Calculated properties

Within r2SCAN on HSE06 geometries, Mg_{Si}–Si_{C} in 4H-carborundum (P6_3mc) (4H polytype, charge -1, spin 1/2, on the quasi-cubic site of C and the quasi-cubic site of Si, about C3v symmetry, nucleus: Si with 3 Si at 2.17 Å and 1 Mg at 2.40 Å, part of the defect and with the most spin) (remark: the isotropic part lacks core polarization) is found to have an isotropic ²⁹Si hyperfine coupling a of -295 MHz and an axial ²⁹Si hyperfine coupling b (A∥ = a + 2b) of -60.9 MHz.